DFT results

HSE06+D3 predicts that CTe2 (Pbcn) (under biaxial strain of +1.6% in the (001) plane, other dimensions fixed) has a mean nearest-neighbor separation of 1.896 Å, a distance from carbon to the closest atom in its first coordination shell of 1.896 Å and a distance from carbon to the furthest atom in its first coordination sphere of 1.896 Å.

r2SCAN predicts that ScNiGa (P-62m) (lattice parameters set to ScPdGa values) has a mean nearest-neighbor separation of 2.677 Å and an average of the 9 shortest interatomic distances from the Ni site of 2.743 Å.

PBEsol gives BaO2 (I4_1/amd) (remark: doubtful) a mean nearest-neighbor separation of 2.388 Å, a cell length c of 14.33 Å and a closest interatomic contact involving barium of 2.388 Å.

PBEsol gives MnCo (Pm-3m) (+4.5% [001] uniaxial strain, lateral dimensions fixed) a mean nearest-neighbor separation of 2.470 Å, a distance from cobalt to the closest atom in its first coordination shell of 2.470 Å and a distance from cobalt to the furthest atom in its first coordination sphere of 2.470 Å.